Within PET-OMAD-S (machine-learned potential), Nb$_{2}$VMo [C2, No. 5] is found to have a cell volume per atom of 16 Å^3/atom.